DFT results

single Ru adatom on the Cu_0.75Mg_0.25 top layer of Cu(111) by r2SCAN+rVV10 (remark: functionals disagree on its spin; the added element's arrangement is assumed) => energy change on swapping places with a surface atom -1.087 eV
individual copper adatom on a two-monolayer pseudomorphic palladium film on W(110) by r2SCAN+rVV10 (remark: the added element's arrangement is assumed) => energy change on swapping places with a surface atom 0.382 eV
a single Mo adatom on Co(0001) with Au in a quarter of its top layer by RPBE (remark: functionals disagree on its spin; the added element's arrangement is assumed) => energy change on swapping places with a surface atom -1.280 eV
isolated W adatom on a pseudomorphic Pd monolayer on Mo(110) by r2SCAN+rVV10 (remark: the adatom is metastable, as it's lower once it enters or rearranges the surface; the added element's arrangement is assumed) => energy change on swapping places with a surface atom -2.542 eV